{"compound": "polar orthorhombic (Pca21) Hf0.5Zr0.5O2 with Sc on 6.25% of the cation sites and compensating vacancies on 1.56% of the O sites", "system": "εxx = εyy = -2% referred to the polar phase's (001) plane, this phase's own lowest-energy orientation, one SQS realization, Hf15Zr15Sc2O63", "method": "r2SCAN+rVV10", "remark": "not checked against measurements", "relative energy with respect to the ferroelectric Pca2_1 film [meV per formula unit]": -25.6}
{"compound": "antipolar orthorhombic (Pbca) ZrO2 with Gd on 6.25% of the cation sites and compensating vacancies on 1.56% of the O sites", "system": "clamped to the polar phase's (111) plane at 0% biaxial strain, in its own lowest orientation, one quasi-random Zr30Gd2O63 cell", "method": "HSE06 on r2SCAN+rVV10 geometries", "remark": "not checked against measurements", "relative energy with respect to the ferroelectric Pca2_1 film [meV per formula unit]": -0.3}
{"compound": "polar orthorhombic (Pca21) Hf0.5Zr0.5O2 with Mg on 3.12% of the cation sites and compensating vacancies on 1.56% of the O sites", "system": "εxx = εyy = -2% referred to the polar phase's (001) plane, this phase's own lowest-energy orientation, one SQS realization, Zr16Hf15MgO63", "method": "PBEsol", "remark": "not checked against measurements", "relative energy with respect to the ferroelectric Pca2_1 film [meV per formula unit]": -23.9}
{"compound": "Ba-doped monoclinic ZrO2 (P21/c) with Ba on 3.12% of cation sites and charge-compensating vacancies on 1.56% of O sites", "system": "εxx = εyy = +3% referred to the polar phase's (111) plane, this phase's own lowest-energy orientation, one SQS realization, Zr31BaO63", "method": "r²SCAN", "remark": "not checked against measurements", "relative energy with respect to the ferroelectric Pca2_1 film [meV per formula unit]": -42.3}
{"compound": "barium-doped HfO2, antipolar orthorhombic phase (Pbca), 3.12% of cation sites doped, 1.56% of oxygen sites vacant as compensation", "system": "εxx = εyy = 0% referred to the polar phase's (001) plane, this phase's own lowest-energy orientation, one SQS realization, Hf31BaO63", "method": "LDA", "remark": "not checked against measurements", "relative energy with respect to the ferroelectric Pca2_1 film [meV per formula unit]": -17.0}
{"compound": "Y-doped monoclinic Hf0.5Zr0.5O2 (P21/c) with Y on 6.25% of cation sites and charge-compensating vacancies on 1.56% of O sites", "system": "εxx = εyy = -3% referred to the polar phase's (001) plane, this phase's own lowest-energy orientation, one SQS realization, Hf15Zr15Y2O63", "method": "r²SCAN", "remark": "not checked against measurements", "relative energy with respect to the ferroelectric Pca2_1 film [meV per formula unit]": -28.5}
{"compound": "Al-doped monoclinic ZrO2 (P21/c) with Al on 6.25% of cation sites and charge-compensating vacancies on 1.56% of O sites", "system": "εxx = εyy = -2% referred to the polar phase's (001) plane, this phase's own lowest-energy orientation, one SQS realization, Zr30Al2O63", "method": "r²SCAN", "remark": "not checked against measurements", "relative energy with respect to the ferroelectric Pca2_1 film [meV per formula unit]": -33.0}
{"compound": "non-polar orthorhombic (Pbcn) HfO2 with Ti on 6.25% of the cation sites", "system": "clamped to the polar phase's (001) plane at -3% biaxial strain, in its own lowest orientation, one quasi-random Hf30Ti2O64 cell", "method": "HSE06 on r2SCAN+rVV10 geometries", "remark": "not checked against measurements", "relative energy with respect to the ferroelectric Pca2_1 film [meV per formula unit]": -107.0}
{"compound": "monoclinic (P21/c) Hf0.5Zr0.5O2 with Ti on 6.25% of the cation sites", "system": "clamped to the polar phase's (111) plane at 0% biaxial strain, in its own lowest orientation, one quasi-random Hf15Zr15Ti2O64 cell", "method": "LDA", "remark": "not checked against measurements; the monoclinic phase is strongly distorted", "relative energy with respect to the ferroelectric Pca2_1 film [meV per formula unit]": 45.0}
{"compound": "Ge-substituted ZrO2 with the tetragonal P42/nmc structure and an Ge cation fraction of 6.25%", "system": "εxx = εyy = +1% referred to the polar phase's (001) plane, this phase's own lowest-energy orientation, one SQS realization, Zr30Ge2O64", "method": "PBEsol", "remark": "the same calculation in r2SCAN+rVV10 missed its lab check; the tetragonal cell is distorted, and is tetragonal only on average", "relative energy with respect to the ferroelectric Pca2_1 film [meV per formula unit]": -7.0}
{"compound": "polar orthorhombic (Pca21) HfO2 with Ca on 3.12% of the cation sites and compensating vacancies on 1.56% of the O sites", "system": "εxx = εyy = -3% referred to the polar phase's (001) plane, this phase's own lowest-energy orientation, one SQS realization, Hf31CaO63", "method": "r2SCAN+rVV10", "remark": "not checked against measurements", "relative energy with respect to the ferroelectric Pca2_1 film [meV per formula unit]": -64.2}
{"compound": "polar orthorhombic (Pca21) ZrO2 with Sc on 6.25% of the cation sites and compensating vacancies on 1.56% of the O sites", "system": "clamped to the polar phase's (001) plane at -1% biaxial strain, in its own lowest orientation, one quasi-random Zr30Sc2O63 cell", "method": "PBEsol", "remark": "not checked against measurements", "relative energy with respect to the ferroelectric Pca2_1 film [meV per formula unit]": 0.0}
{"compound": "m-Hf0.5Zr0.5O2 (P21/c)", "system": "εxx = εyy = +2% referred to the polar phase's (001) plane, this phase's own lowest-energy orientation, one SQS realization, Hf16Zr16O64", "method": "r²SCAN", "remark": "not checked against measurements", "relative energy with respect to the ferroelectric Pca2_1 film [meV per formula unit]": -87.9}
{"compound": "tetragonal (P42/nmc) Hf0.5Zr0.5O2 with Ca on 3.12% of the cation sites and compensating vacancies on 1.56% of the O sites", "system": "clamped to the polar phase's (111) plane at -1% biaxial strain, in its own lowest orientation, one quasi-random Zr16Hf15CaO63 cell", "method": "HSE06 on r2SCAN+rVV10 geometries", "remark": "the same calculation in r2SCAN+rVV10 missed its lab check; the tetragonal cell is distorted, and is tetragonal only on average", "relative energy with respect to the ferroelectric Pca2_1 film [meV per formula unit]": 27.6}
{"compound": "tetragonal P42/nmc Hf0.5Zr0.5O2 with Al substituting 6.25% of the cation sites and charge-compensating vacancies on 1.56% of the O sites", "system": "εxx = εyy = 0% referred to the polar phase's (111) plane, this phase's own lowest-energy orientation, one SQS realization, Hf15Zr15Al2O63", "method": "PBEsol", "remark": "the same calculation in r2SCAN+rVV10 missed its lab check; the tetragonal cell is distorted, and is tetragonal only on average", "relative energy with respect to the ferroelectric Pca2_1 film [meV per formula unit]": 16.8}
{"compound": "monoclinic (P21/c) Hf0.5Zr0.5O2 with La on 6.25% of the cation sites and compensating vacancies on 1.56% of the O sites", "system": "clamped to the polar phase's (001) plane at +1% biaxial strain, in its own lowest orientation, one quasi-random Hf15Zr15La2O63 cell", "method": "LDA", "remark": "not checked against measurements", "relative energy with respect to the ferroelectric Pca2_1 film [meV per formula unit]": -18.4}
{"compound": "Ti-substituted ZrO2 with the tetragonal P42/nmc structure and an Ti cation fraction of 6.25%", "system": "εxx = εyy = -2% referred to the polar phase's (001) plane, this phase's own lowest-energy orientation, one SQS realization, Zr30Ti2O64", "method": "LDA", "remark": "the same calculation in r2SCAN+rVV10 missed its lab check", "relative energy with respect to the ferroelectric Pca2_1 film [meV per formula unit]": 0.9}
{"compound": "tetragonal (P42/nmc) HfO2 with Ce on 6.25% of the cation sites", "system": "clamped to the polar phase's (111) plane at -2% biaxial strain, in its own lowest orientation, one quasi-random Hf30Ce2O64 cell", "method": "LDA", "remark": "the same calculation in r2SCAN+rVV10 missed its lab check; the tetragonal cell is distorted, and is tetragonal only on average", "relative energy with respect to the ferroelectric Pca2_1 film [meV per formula unit]": 23.3}
{"compound": "antipolar o-ZrO2 (Pbca) with Ce substituted at 6.25% of the cation sites", "system": "εxx = εyy = -3% referred to the polar phase's (001) plane, this phase's own lowest-energy orientation, one SQS realization, Zr30Ce2O64", "method": "r2SCAN+rVV10", "remark": "not checked against measurements", "relative energy with respect to the ferroelectric Pca2_1 film [meV per formula unit]": -82.9}
{"compound": "yttrium-doped ZrO2, antipolar orthorhombic phase (Pbca), 6.25% of cation sites doped, 1.56% of oxygen sites vacant as compensation", "system": "εxx = εyy = -1% referred to the polar phase's (111) plane, this phase's own lowest-energy orientation, one SQS realization, Zr30Y2O63", "method": "HSE06 on r2SCAN+rVV10 geometries", "remark": "not checked against measurements", "relative energy with respect to the ferroelectric Pca2_1 film [meV per formula unit]": -3.5}
{"compound": "tetragonal (P42/nmc) HfO2 with Al on 6.25% of the cation sites and compensating vacancies on 1.56% of the O sites", "system": "clamped to the polar phase's (001) plane at +1% biaxial strain, in its own lowest orientation, one quasi-random Hf30Al2O63 cell", "method": "PBEsol", "remark": "the same calculation in r2SCAN+rVV10 missed its lab check; the tetragonal cell is distorted, and is tetragonal only on average", "relative energy with respect to the ferroelectric Pca2_1 film [meV per formula unit]": 24.4}
{"compound": "ZrO2 with the tetragonal P42/nmc structure", "system": "lattice-matched to the polar phase's (001) plane under -1% biaxial strain, in its own preferred orientation by energy", "method": "r2SCAN+rVV10", "remark": "this method missed its lab check", "relative energy with respect to the ferroelectric Pca2_1 film [meV per formula unit]": 26.1}
{"compound": "polar orthorhombic (Pca21) HfO2 with Mg on 3.12% of the cation sites and compensating vacancies on 1.56% of the O sites", "system": "εxx = εyy = -2% referred to the polar phase's (111) plane, this phase's own lowest-energy orientation, one SQS realization, Hf31MgO63", "method": "LDA", "remark": "not checked against measurements", "relative energy with respect to the ferroelectric Pca2_1 film [meV per formula unit]": 0.0}
{"compound": "tetragonal (P42/nmc) HfO2", "system": "clamped to the polar phase's (011) plane at +3% biaxial strain, in its own lowest orientation", "method": "r²SCAN", "remark": "the same calculation in r2SCAN+rVV10 missed its lab check; the tetragonal cell is distorted, and is tetragonal only on average", "relative energy with respect to the ferroelectric Pca2_1 film [meV per formula unit]": 52.8}
{"compound": "tetragonal (P42/nmc) ZrO2 with Mg on 3.12% of the cation sites and compensating vacancies on 1.56% of the O sites", "system": "clamped to the polar phase's (111) plane at 0% biaxial strain, in its own lowest orientation, one quasi-random Zr31MgO63 cell", "method": "r2SCAN+rVV10", "remark": "this method missed its lab check", "relative energy with respect to the ferroelectric Pca2_1 film [meV per formula unit]": 16.3}
{"compound": "monoclinic (P21/c) Hf0.5Zr0.5O2 with Ge on 6.25% of the cation sites", "system": "clamped to the polar phase's (001) plane at 0% biaxial strain, in its own lowest orientation, one quasi-random Hf15Zr15Ge2O64 cell", "method": "LDA", "remark": "not checked against measurements", "relative energy with respect to the ferroelectric Pca2_1 film [meV per formula unit]": -27.9}
{"compound": "polar orthorhombic (Pca21) Hf0.5Zr0.5O2 with Gd on 6.25% of the cation sites and compensating vacancies on 1.56% of the O sites", "system": "clamped to the polar phase's (001) plane at 0% biaxial strain, in its own lowest orientation, one quasi-random Hf15Zr15Gd2O63 cell", "method": "r²SCAN", "remark": "not checked against measurements", "relative energy with respect to the ferroelectric Pca2_1 film [meV per formula unit]": 0.0}
{"compound": "Si-doped monoclinic HfO2 (P21/c) with 6.25% of cation sites substituted", "system": "εxx = εyy = +1% referred to the polar phase's (001) plane, this phase's own lowest-energy orientation, one SQS realization, Hf30Si2O64", "method": "HSE06 on r2SCAN+rVV10 geometries", "remark": "not checked against measurements; the polar phase is strongly distorted", "relative energy with respect to the ferroelectric Pca2_1 film [meV per formula unit]": -60.3}
{"compound": "antipolar o-ZrO2 (Pbca) with Si substituted at 6.25% of the cation sites", "system": "εxx = εyy = -1% referred to the polar phase's (111) plane, this phase's own lowest-energy orientation, one SQS realization, Zr30Si2O64", "method": "HSE06 on r2SCAN+rVV10 geometries", "remark": "not checked against measurements", "relative energy with respect to the ferroelectric Pca2_1 film [meV per formula unit]": 30.9}
{"compound": "strontium-doped ZrO2, antipolar orthorhombic phase (Pbca), 3.12% of cation sites doped, 1.56% of oxygen sites vacant as compensation", "system": "εxx = εyy = +2% referred to the polar phase's (001) plane, this phase's own lowest-energy orientation, one SQS realization, Zr31SrO63", "method": "r2SCAN+rVV10", "remark": "not checked against measurements", "relative energy with respect to the ferroelectric Pca2_1 film [meV per formula unit]": -24.9}
{"compound": "polar orthorhombic (Pca21) Hf0.5Zr0.5O2 with Ga on 6.25% of the cation sites and compensating vacancies on 1.56% of the O sites", "system": "εxx = εyy = -2% referred to the polar phase's (001) plane, this phase's own lowest-energy orientation, one SQS realization, Hf15Zr15Ga2O63", "method": "PBEsol", "remark": "not checked against measurements", "relative energy with respect to the ferroelectric Pca2_1 film [meV per formula unit]": -20.3}
{"compound": "antipolar o-Hf0.5Zr0.5O2 (Pbca) with Ce substituted at 6.25% of the cation sites", "system": "εxx = εyy = +1% referred to the polar phase's (001) plane, this phase's own lowest-energy orientation, one SQS realization, Hf15Zr15Ce2O64", "method": "r2SCAN+rVV10", "remark": "not checked against measurements", "relative energy with respect to the ferroelectric Pca2_1 film [meV per formula unit]": -14.2}